DFT results

With DFT-LDA, we obtain for orthorhombic NiCoFe2B2 [Fmm2] ((001) plane strained biaxially by +2.25%, remaining dimensions unchanged) (remark: doubtful) a net spin moment of 0.7 μB/atom.

Calculations on tetragonal RuBaO2Se [P4/mmm] (external pressure of 15 GPa) with LAK (remark: doubtful) yield a net spin moment of 0.5 μB/atom.

Calculations on Fe2Co2N [P4/mmm] (at 10 GPa) with LAK yield a net spin moment of 1.8 μB/atom.

With GGA-PBE, we obtain for trigonal Mn2CaAs2 [P-3m1] ((0001) plane strained biaxially by +2%, remaining dimensions unchanged) a net spin moment of 0.0 μB/atom.